[PBEsol + Boltzmann transport] Al-terminated L12 Al3Sc(100) roughened by a half-monolayer strip of its own atoms between two straight steps, terraces ~12.3 Å wide, 100 Å² lateral cell (remark: the same calculation in r2SCAN missed its lab check on pure metals): diffuseness 1 - p of electron scattering (share of drift momentum lost, 0 if specular) = 0.544, added resistivity times thickness per surface of a thick film (averaged over current directions) = 14.48 μΩ cm nm, added resistivity times thickness per surface of a thick film (current along [010], parallel to the steps) = 8.75 μΩ cm nm, added resistivity times thickness per surface of a thick film (current along [001], across the steps) = 20.18 μΩ cm nm
[PBEsol + Boltzmann transport] CsCl-type NiAl(110) with 7.5 H atoms per nm², deposited at random and annealed, mean of 2 samples, 93 Å² surface cell (remark: the same calculation in r2SCAN missed its lab check on pure metals; the samples are probably one ordered structure): diffuseness 1 - p of electron scattering (share of drift momentum lost, 0 if specular) = 0.751, added resistivity times thickness per surface of a thick film (averaged over current directions) = 10.34 μΩ cm nm, added resistivity times thickness per surface of a thick film (current along [001]) = 7.85 μΩ cm nm, added resistivity times thickness per surface of a thick film (current along [1-10]) = 12.84 μΩ cm nm
[r²SCAN + Boltzmann transport] clean OsSi(110) surface (CsCl-type structure), primitive surface unit cell (remark: this method missed its lab check on pure metals): diffuseness 1 - p of electron scattering (share of drift momentum lost, 0 if specular) = 0.554, added resistivity times thickness per surface of a thick film (averaged over current directions) = 17.20 μΩ cm nm, added resistivity times thickness per surface of a thick film (current along [001]) = 6.17 μΩ cm nm, added resistivity times thickness per surface of a thick film (current along [1-10]) = 28.23 μΩ cm nm, diffuseness 1 - p of electron scattering (share of drift momentum lost, 0 if specular) (before relaxation) = 0.586, added resistivity times thickness per surface of a thick film (if it were fully diffuse) = 31.04 μΩ cm nm
[LAK + Boltzmann transport] fcc Cu(111) dosed at random with Cl to 4.5 atoms/nm² and then annealed, 2-sample average, 89 Å² lateral cell (remark: the same calculation in r2SCAN missed its lab check): diffuseness 1 - p of electron scattering (share of drift momentum lost, 0 if specular) = 0.584, added resistivity times thickness per surface of a thick film = 6.86 μΩ cm nm
[PBEsol + Boltzmann transport] Al-terminated CsCl-type RuAl(100) with 7.7 O atoms per nm², deposited at random and annealed, mean of 2 samples, 142 Å² surface cell (remark: the same calculation in r2SCAN missed its lab check on pure metals; a wider cell would probably scatter more): diffuseness 1 - p of electron scattering (share of drift momentum lost, 0 if specular) = 0.541, added resistivity times thickness per surface of a thick film = 4.58 μΩ cm nm
[PBEsol + Boltzmann transport] bcc tungsten (110) surface beneath a thin TiN film quenched from the melt, 44 atoms/nm² layer, averaged over 2 samples, 114 Å² surface cell (remark: the same calculation in r2SCAN missed its lab check; a learned potential made the layer; so thin a layer can crystallize, which makes the result depend on the cell): diffuseness 1 - p of electron scattering (share of drift momentum lost, 0 if specular) = 0.672, added resistivity times thickness per surface of a thick film (averaged over current directions) = 9.02 μΩ cm nm, added resistivity times thickness per surface of a thick film (current along [001]) = 11.08 μΩ cm nm, added resistivity times thickness per surface of a thick film (current along [1-10]) = 6.95 μΩ cm nm
[LAK + Boltzmann transport] O/fcc Ir(100) (ordered, one O atom per 1×1 cell), primitive surface unit cell (remark: the same calculation in r2SCAN missed its lab check; the layer's order was imposed; the layer has no moiré or disorder to scatter from): diffuseness 1 - p of electron scattering (share of drift momentum lost, 0 if specular) = 0.200, added resistivity times thickness per surface of a thick film = 1.50 μΩ cm nm
[PBEsol + SOC + Boltzmann transport] CsCl-type IrAl(110) roughened by a two-layer-high mound of about one monolayer of its own atoms, 101 Å² surface cell (remark: the same calculation in r2SCAN missed its lab check on pure metals; a wider cell would probably scatter more): diffuseness 1 - p of electron scattering (share of drift momentum lost, 0 if specular) = 0.392, added resistivity times thickness per surface of a thick film (averaged over current directions) = 17.00 μΩ cm nm, added resistivity times thickness per surface of a thick film (current along [001]) = 14.69 μΩ cm nm, added resistivity times thickness per surface of a thick film (current along [1-10]) = 19.22 μΩ cm nm
[PBEsol + Boltzmann transport] D513 Ni2Al3(11-20) with one adsorbed C atom per cell, surface area per cell: 135 Å² (remark: the same calculation in r2SCAN missed its lab check on pure metals): diffuseness 1 - p of electron scattering (share of drift momentum lost, 0 if specular) = 0.531, added resistivity times thickness per surface of a thick film (averaged over current directions) = 14.77 μΩ cm nm, added resistivity times thickness per surface of a thick film (current along [0001]) = 16.43 μΩ cm nm, added resistivity times thickness per surface of a thick film (current along [1-100]) = 13.11 μΩ cm nm, diffuse-scattering cross-section per defect = 56.9 Å², rise in resistivity times thickness over the clean surface's, scaled to one defect per nm² = 15.82 μΩ cm nm
[r²SCAN + Boltzmann transport] N adatom on fcc Al(111), one per surface cell, surface area per cell: 111 Å² (remark: this method missed its lab check): diffuseness 1 - p of electron scattering (share of drift momentum lost, 0 if specular) = 0.690, added resistivity times thickness per surface of a thick film = 6.54 μΩ cm nm, diffuse-scattering cross-section per defect = 23.6 Å², rise in resistivity times thickness over the clean surface's, scaled to one defect per nm² = 2.24 μΩ cm nm
[PBEsol + Boltzmann transport] Si adatom on fcc Rh(100), one per surface cell, surface area per cell: 116 Å² (remark: the same calculation in r2SCAN missed its lab check): diffuseness 1 - p of electron scattering (share of drift momentum lost, 0 if specular) = 0.503, added resistivity times thickness per surface of a thick film = 3.37 μΩ cm nm, diffuse-scattering cross-section per defect = 14.2 Å², rise in resistivity times thickness over the clean surface's, scaled to one defect per nm² = 0.95 μΩ cm nm
[PBEsol + Boltzmann transport] Cl-adsorbed hcp Ru(10-10) surface with one Cl adatom per surface cell, slab cut with the second layer 0.78 Å beneath the top one, 92 Å² in-plane cell (remark: the same calculation in r2SCAN missed its lab check): diffuseness 1 - p of electron scattering (share of drift momentum lost, 0 if specular) = 0.621, added resistivity times thickness per surface of a thick film (averaged over current directions) = 4.21 μΩ cm nm, added resistivity times thickness per surface of a thick film (current along [1-210]) = 5.25 μΩ cm nm, added resistivity times thickness per surface of a thick film (current along [0001]) = 3.18 μΩ cm nm, diffuse-scattering cross-section per defect = 16.3 Å², rise in resistivity times thickness over the clean surface's, scaled to one defect per nm² = 1.11 μΩ cm nm